* Ag3TeF (R3): r²SCAN electron effective mass 0.49 m_e
* InAl2P2Sb (Imm2): PBEsol (remark: doubtful: the gap is so narrow that the bands may be inverted) electron effective mass 0.33 m_e
* CuHg2GaTe2S2 (C2): HSEsol electron effective mass 0.08 m_e
* Sn4S3Te (C2/m): TASK (remark: doubtful: the gap is so narrow that the bands may be inverted) electron effective mass 0.12 m_e
* Pb2SnGeP4 (I-4): HSE06 electron effective mass 0.26 m_e
* BaCdF4 (Cmcm): MS-B86bl electron effective mass 0.56 m_e
* BaMgAsH (P4/nmm): PBEsol electron effective mass 0.58 m_e
* KInSe (Cmcm): HISS electron effective mass 0.16 m_e